First-principles data

Calculations on the (101) Sr2SbBr surface [I41/amd] (17.5 Å thin film) with HSE12 yield a calculated band gap of 1.96 eV.
With DFT (r2SCAN), we obtain for ordered Rb0.5K0.5Br0.5I0.5 [P4/mmm] a calculated band gap of 4.67 eV.
In the lab, bulk Si (diamond, Fd-3m) shows a band gap of 1.14 eV (298 K). With hybrid DFT (HSE06), we obtain for the (010) Si surface [P21/m] (slab thickness 11.5 Å, H-passivated) a calculated band gap of 2.05 eV.
With HISS+SOC, we obtain for a sheet of ZrOTe [P4/nmm] (2 layers) a calculated band gap of 1.39 eV.
With r2SCAN-L, we obtain for CaNi2AlGa [F222] a calculated band gap of 0.00 eV.
Calculations on Nb4Co3IrPb4 [P-43m] with hybrid DFT (HSE06) yield a calculated band gap of 0.98 eV.
With hybrid DFT (HSE06), we obtain for the (110) Co2Pt2Ni7 surface [C2/m] (9.7 Å thin film) a calculated band gap of 0.00 eV.
Calculations on CaHgSn [P63mc] with HSE12s yield a calculated band gap of 0.00 eV.
As measured, bulk PbSnS2 (Pnma) has an optical gap of 1.05 eV. With hybrid DFT (HSE06), we obtain for the (010) surface of PbSnS2 [C2/m] (8.2 Å film) (remark: doubtful: the cells may differ in a second way, such as a distortion that only some of them made, so their differences needn't come from the stated change) a calculated band gap of 1.64 eV.
Calculations on a sheet of CuC3NH4I [P-1] (1 layer) with HSE06+D3 yield a calculated band gap of 1.96 eV.
Calculations on ordered Cd0.5Zn0.5S [I-42d] with hybrid DFT (HSE06) yield a calculated band gap of 2.50 eV.
With hybrid DFT (HSE06), we obtain for the (010) ordered K0.6Na0.4I surface [Immm] (13.7 Å thin film) a calculated band gap of 4.79 eV.
With hybrid DFT (HSE06), we obtain for the (110) Co2Pt3Cu surface [P4/mmm] (7.6 Å thin film) a calculated band gap of 0.00 eV.
With DFT (r2SCAN), we obtain for RbTl4AgO2S [P4/mmm] a calculated band gap of 0.00 eV.
With hybrid DFT (HSE06), we obtain for the (100) SrMgPdGe2 surface [I-4m2] (6.4 Å thin film) a calculated band gap of 0.00 eV.
Calculations on the (10-10) Ti3Mo3Al2 surface [R32] (4.1 Å thin film) with r2SCAN+SOC yield a calculated band gap of 0.00 eV.
Calculations on ordered AlAs0.6Sb0.4 [Imm2] with hybrid DFT (HSE06) yield a calculated band gap of 1.34 eV.
Calculations on the (0001) hexagonal ZrPt3 surface (11.5 Å thin film) with r2SCAN+D3(BJ)+SOC yield a calculated band gap of 0.00 eV.
With HSEsol, we obtain for a slab model of the (10-10) surface of Hf6AgSb2 (thickness t ≈ 13 Å (ordered-cell indices), Zr substitution at the outermost Hf sites) a calculated band gap of 0.00 eV.
Calculations on Co3Ag2Cu2 [I4mm] with HISS yield a calculated band gap of 0.00 eV.
Calculations on the (10-10) FrMnBr3 surface [P63/mmc] (6.6 Å thin film) with DFT (r2SCAN) (remark: not the ground state) yield a calculated band gap of 2.47 eV.
With hybrid DFT (HSE06), we obtain for the (100) surface of CdHg4Se2Te3 [I-4m2] (4.5 Å film) a calculated band gap of 1.81 eV.
With HISS, we obtain for ZrSiGe [Pm] a calculated band gap of 0.00 eV.
With r2SCAN+rVV10, we obtain for the (001) TaIr surface [I41/amd] (10.4 Å thin film) a calculated band gap of 0.00 eV.